compound & symmetry & case & theory & remark & result \\
\hline
Sr3Ga2As4 & C2/c & - & PET-MAD-S 1.6 (machine-learned potential) & - & highest phonon frequency at q = 0 for the cell used in the calculation 240.5 1/cm \\
InGaAl3P5 & Imm2 & +0.5% (001) biaxial strain & GFN1-xTB (tight binding) & - & mean atomic volume 22.6 A^3/atom \\
InGa4P5 & R3m & - & MACE-MPA-0 (machine-learned potential) & - & mean atomic volume 22.0 A^3/atom \\
InGaPSb & R3m & - & HSE06 hybrid DFT & - & mean atomic volume 27.4 A^3/atom \\
InAl3AsSb3 & R3m & - & PET-OMAD-S (machine-learned potential) & without LO-TO splitting & highest optical phonon frequency at Γ 344 1/cm \\
Ga4BP4Sb & R3m & at a pressure of 9 GPa & HSE12s & - & theoretical E_g 0.00 eV \\
Li2MgPbSe3S & P1 & - & DFT (PBEsol) & - & m_h* (harmonic average over directions) 0.504 m0; VRH shear modulus G 11.55 GPa; Young's modulus (Voigt–Reuss–Hill average) 30.91 GPa; Poisson's ratio ν_H in the Hill approximation 0.338; speed of sound (longitudinal, polycrystalline) 3.331 km/s \\
Cu2ZnSnS2Se2 & Fmm2 & - & DFT-LDA & - & formation energy per atom -0.47 eV per atom \\
ScAlO3 & Pmc2_1 & - & HISS+SOC & - & theoretical smallest valence-to-conduction band gap at the same k-point 6.352 eV \\
MgZnTe2 & I-42d & - & r2SCAN meta-GGA & - & ⟨ε_∞⟩ 6.210; direction-averaged n(0) 2.492; birefringence (n_e − n_o) 0.016 \\
BaCu2HfS4 & I222 & -1.2% uniaxial strain along [100] & DD-RSH-CAM & - & theoretical smallest valence-to-conduction band gap at the same k-point 3.195 eV \\
BeTe & P4_2/mnm & at a pressure of 2 GPa & DFT-LDA & - & mean atomic volume 21.8 A^3/atom \\